{"compound": "low-density a-InGaZnO4 model with ρ = 5.53 g·cm⁻³", "system": "O atom (bonded to 2 Ga and 1 Zn; 3.26 Å from the defect) at interstitial H (charge -1; as H on metal; nearest metals Zn at 1.6 Å, Zn at 2.0 Å, Zn at 2.6 Å, Ga at 3.1 Å and Ga at 3.2 Å)", "method": "LAK on r2SCAN geometries", "remark": "such values missed their lab check; a learned potential made the glass; usually not the lowest form at this charge", "quadrupole coupling C_Q of ¹⁷O [MHz]": 4.47}